Computed values

When NbRhCo₂Ni₂ in Imm2, #44 is calculated with DFT (LDA) (remark: doubtful), the NbRhNi₄–NbRhCo₄ mixing energy (F-43m endmembers as reference) is 19.02 meV per atom.